First-principles data

r2SCAN+rVV10 gives Bi3TeS6 [P21/m] a shear elastic modulus of 18 GPa and an elastic modulus (E) of 45 GPa.
DFT-r2SCAN predicts that monoclinic InAsTe3 [P2_1/c] has a heat of formation of -0.13 eV per atom.
DFT-PBEsol predicts that a (10-10) slab of rhombohedral Pd4La3 [R-3] has an E_vac − EF of 2.84 eV.
DFT-r2SCAN gives YbNi2 [Fd-3m] a shear elastic modulus of 54 GPa and an elastic modulus (E) of 140 GPa.
r2SCAN+rVV10 predicts that Tl6PbI8 [R-3] has a net spin moment of 0.00 Bohr magnetons per atom.
DFT-r2SCAN predicts that KAg2In3 [Cmcm] has a ρ_calc of 6.34 g/cc, an E_hull (compound itself excluded from the hull) of 22 meV per atom, a cohesive energy Ec of 2.45 eV per atom and an electronic density of states at the Fermi level N(EF) of 0.42 per eV per atom.
r2SCAN+D4 gives monoclinic AlBi2S4Br [C2/m] a ρ_calc of 5.65 g/cc and an E_hull (compound itself excluded from the hull) of 18 meV per atom.
MS2 predicts that Co6Al19 [C2/m] has a net spin moment of 0.00 Bohr magnetons per atom.